Simulation summary

r2SCAN+rVV10 run on tetragonal CuGe₂Te₄ (#111) finished: N_3d(EF) of Cu in states/(eV·Cu atom) = 0.13, N_4s(EF) of Ge in states/(eV·Ge atom) = 0.27, N_4p(EF) of Ge in states/(eV·Ge atom) = 0.17, N_5s(EF) of Te in states/(eV·Te atom) = 0.026, N_5p(EF) of Te in states/(eV·Te atom) = 0.41
r2SCAN+U run on monoclinic LiZn₂V₃O₈ (#15) finished: electron density-of-states effective mass = 4.2 m₀, Nc at 300 K = 2.1e+20 cm⁻³, spacing of the two lowest conduction bands in the spin channel of the CBM = 0.06 eV, hole eff. mass = 5.3 m₀, mh* (DOS) = 6.4 m₀, NV (300 K) = 4.1e+20 cm⁻³
r2SCAN meta-GGA run on tetragonal Sc₄MgRh₃ (#123) finished: ε2 at 3 eV excluding the intraband (Drude) term = 12, ε2 at 5 eV excluding the intraband (Drude) term = 9.9
r2SCAN meta-GGA run on monoclinic Sc₅Ga₃ (#12) finished: mean Sc Bader volume = 14.3 Å³, mean Ga Bader volume = 31.9 Å³
r2SCAN+U run on trigonal K₃Ag₂NpCl₉ (#164) finished: potassium 3p occupation number per atom = 6.0, centroid of the occupied K 3p PDOS (E_VBM = 0) = -13.52 eV, silver 4d occupation number per atom = 9.9, centroid of the occupied Ag 4d PDOS (E_VBM = 0) = -2.23 eV, neptunium 6d occupation number per atom = 2.1, neptunium 5f occupation number per atom = 3.8
r2SCAN+rVV10 run on monoclinic BaTeSe (#5) finished: calculated minimum direct band gap with spin-orbit coupling = 0.76 eV
r2SCAN meta-GGA run on La2ZnGa3Al4 (P-4m2) finished: mean La Bader volume = 23.4 Å³, mean Zn Bader volume = 21.6 Å³, mean Ga Bader volume = 27.6 Å³, mean Al Bader volume = 13.0 Å³
r2SCAN+rVV10 run on monoclinic BaC₂S₂O₆F₆ (#15) finished: compression modulus = 16 GPa